DFT results

Q: What does BLYP give for TiSiO$_4$ [F$\bar{4}$3m] (at 6 GPa)?
A: The conduction-band effective mass is 3.44 m₀.

Q: What does TPSS give for TaHfC$_2$ [R$\bar{3}$m] (on the lattice of TaNbC2)?
A: The electronic density of states near the Fermi level (within about 0.2 eV) is 0.258 states/eV per atom and the average Fermi velocity is 7.870 10⁵ m/s.

Task: estimate the MACE-MPA-0 (machine-learned potential) result for MgZnSe$_2$ [R3m].
Answer: G$_{Hill}$ 20.79 GPa, modulus of elasticity (Hill average) 54.88 GPa, second-order elastic constant C$_{11}$ 84.88 GPa, second-order elastic constant C$_{12}$ 37.37 GPa, second-order elastic constant C$_{13}$ 30.26 GPa and second-order elastic constant C$_{33}$ 92.22 GPa

Q: What does PBEsol give for InGaP$_2$ [Aem2]?
A: The cell volume per atom is 23 A^3/atom.

Task: estimate the optB88-vdW result for ScSb [Fm$\bar{3}$m] (on the lattice of ScBi).
Answer: calculated E$_{gap}$ 0.0 eV

Q: What does r2SCAN give for Ti3TaNb2C6 [P2/m] (+1.5% shear strain between [100] and [001])?
A: The electronic density of states near the Fermi level (within about 0.4 eV) is 0.282 states/eV per atom, the E(ε) − E(0) is 1.671 meV per atom and the shear stress is 3.343 GPa.

Task: estimate the PW91 result for InGa$_7$Sb$_8$ [P3m1] (remark: doubtful: it includes the strain energy of another functional's geometry).
Answer: formation energy from the elements -0.1 eV/atom

Q: What does PBEsol give for Ta2CS [Amm2]?
A: The d$_{max}$ from C to its first coordination shell is 2.302 Å.

Task: estimate the PBE result for BaCaTi2O6 [Fm-3m] (remark: doubtful).
Answer: directionally averaged hole effective mass (harmonic mean) 1.117 m₀

Task: estimate the PBEsol result for CoNiO$_3$ [R$\bar{3}$] (-3% biaxial strain in the (0001) plane).
Answer: calculated E$_{gap}$ 0.0 eV

Q: What does RPBE+SOC give for CuAu-ordered Ga2SbAs [P-4m2] (+0.5% biaxial strain in the (001) plane)?
A: The E(ε) − E(0) is 0.356 meV per atom and the mean biaxial stress (tension positive) is 0.408 GPa.

Q: What does PBEsol give for La2NiZnO6 [R-3] (-1.5% uniaxial strain along [0001]) (remark: doubtful)?
A: The static ε$_r$ is 26.

Task: estimate the PBEsol result for a sheet of CuI.
Answer: in-plane ⟨Y$_{2D}$⟩ 35.95 N/m

Q: What does WC give for FeCo$_2$NiB$_2$ [Fmm2]?
A: The electronic density of states near the Fermi level (within about 0.2 eV) is 1.001 states/eV per atom, the degree of spin polarisation around E$_F$ is -49.56 % and the highest spin moment of any atom is 2.049 Bohr magnetons.

Task: estimate the PBEsol result for Cu$_6$AlSi [Pmm2].
Answer: electronic density of states near the Fermi level (within about 0.2 eV) 0.264 states/eV per atom

Task: estimate the HSE06 result for a sheet of Sb2Te3.
Answer: valence band maximum below the vacuum level 5.1 eV

Q: What does r2SCAN give for Si$_3$Sn [P$\bar{4}$m2] (-0.8% biaxial strain in the (001) plane)?
A: The calculated E$_g$ (direct) is 0.687 eV.

Task: estimate the PBE result for TiV$_3$O$_8$ [Immm].
Answer: ρ 4.474 g/cm³, average nearest-neighbor distance ⟨d$_{NN}$⟩ 1.920 Å, unit-cell edge length a 6.495 Å, b 6.531 Å and c lattice constant 11.50 Å

Task: estimate the LDA result for a sheet of In$_2$SeS (remark: doubtful).
Answer: CBM depth below vacuum 4.7 eV

Q: What does PBE+D3(BJ) give for NbReS2Se2 [R3m] (+3% biaxial strain in the (0001) plane)?
A: The lattice strain Δd/d$_0$ of the (0001) planes is -0.601 %.

Q: What does EAM (force field) give for L10 NiFe [P4/mmm]?
A: The wavenumber of the lowest-lying optical phonon at the Brillouin zone centre (negative if imaginary) is 376.2 cm⁻¹.

Q: What does PBE give for MgZn$_3$S$_4$ [P3m1]?
A: The cell volume per atom is 21 A^3/atom.

Q: What does MACE-MPA-0 (machine-learned potential) give for Ta$_3$Nb$_2$C$_5$ [C2/m]?
A: The wavenumber of the lowest-lying optical phonon at the Brillouin zone centre (negative if imaginary) is 97.16 cm⁻¹.

Q: What does rev-vdW-DF2 give for BaPd2P2 [I4/mmm] (started as C2/m) (remark: doubtful)?
A: The electronic density of states near the Fermi level (within about 0.2 eV) is 0.449 states/eV per atom.